## intermetallic KIn2 [Imma, orthorhombic]
r2SCAN results
density: 4.66 g/cm³
energy above competing phases: -4 meV/atom
cohesive energy: 2.16 eV/atom
states at Fermi level: 0.63 per eV per atom